MACE-MPA-0 (machine-learned potential) predicts that RbBiSeTe in R3m has a lowest zone-centre optic mode frequency (negative when imaginary) of 47.15 cm^-1.

PET-OMat-S+D3(BJ) (machine-learned potential) predicts that CsSiTe3 in P-1 has a lowest zone-centre optic mode frequency (negative when imaginary) of 36.29 cm^-1.

PBEsol gives the barium carbide Ba2C3 in Pnnm a lowest zone-centre optic mode frequency (negative when imaginary) of 59.83 cm^-1.

r2SCAN predicts that SiW in P4/nmm has a lowest zone-centre optic mode frequency (negative when imaginary) of 173.6 cm^-1, a phonon resistivity ρph perpendicular to c at room temperature of 14.75 μΩ cm, a phonon-limited resistivity along the c axis at room temperature of 15.67 μΩ cm, an electron-phonon coupling parameter of 0.162 and an electronic mean free path at room temperature of 17.89 nm.

LDA gives the tin beryllium selenide SnBeSe2 in P63mc a lowest zone-centre optic mode frequency (negative when imaginary) of 26.84 cm^-1.

r2SCAN predicts that SnGe6Si in I-4 (+2% biaxial strain in the (001) plane) has a lowest zone-centre optic mode frequency (negative when imaginary) of 79.16 cm^-1.

r2SCAN gives cubic perovskite calcium tin oxide a lowest zone-centre optic mode frequency (negative when imaginary) of -127.3 cm^-1, a one-third of the trace of the high-frequency dielectric tensor of 3.786, a long-wavelength index of refraction (isotropic average) of 1.946 and a birefringence (ne − no) of 0.000.

PBEsol predicts that MgAu2SiSe4 in Pmn21 has a lowest zone-centre optic mode frequency (negative when imaginary) of 22.63 cm^-1.

r2SCAN predicts that Rb2SF4Br2 in I4/mmm (on the lattice of Rb2SeF4Br2) has a lowest zone-centre optic mode frequency (negative when imaginary) of 35.03 cm^-1, a one-third of the trace of the high-frequency dielectric tensor of 3.228 and a long-wavelength index of refraction (isotropic average) of 1.797.

MACE-MPA-0 (machine-learned potential) gives bismuth oxytelluride (Bi2O2Te) in I4/mmm a lowest zone-centre optic mode frequency (negative when imaginary) of 34.67 cm^-1.

HSE06 gives the aluminum zirconium indium carbide AlZr4InC2 in P-6m2 a lowest zone-centre optic mode frequency (negative when imaginary) of 67.04 cm^-1.

r2SCAN gives the Rh-Mg-In compound Rh2MgIn in P4/mmm a lowest zone-centre optic mode frequency (negative when imaginary) of 137.2 cm^-1.